Simulation summary

## reaction Al(MeCp)I2* → Al(MeCp)I* + I* on Al/Sc-terminated Al3Sc(111)
rev-vdW-DF2 results
Al-I distance in the transition state (breaking bond): 3.19 Å
magnitude of the transition state's imaginary frequency (rigid slab): 11 cm-1
net Bader charge on the adsorbate in the transition state: -1.00 e
zero-point correction to the forward barrier: -0.01 eV

## the reaction AlI2* → AlI* + I* on Al-terminated Al3Ta(110)
rev-vdW-DF2 results
Al-I distance in the transition state (breaking bond): 3.56 Å
magnitude of the transition state's imaginary frequency (rigid slab): 13 cm-1
zero-point correction to the forward barrier: 0.00 eV

## elementary step AlClI* + * → AlCl* + I* on Al3Ti(110) with Al termination
rev-vdW-DF2 results
Al-I distance in the transition state (breaking bond): 3.30 Å
magnitude of the transition state's imaginary frequency (rigid slab): 27 cm-1
net Bader charge on the adsorbate in the transition state: -0.82 e
zero-point correction to the forward barrier: -0.01 eV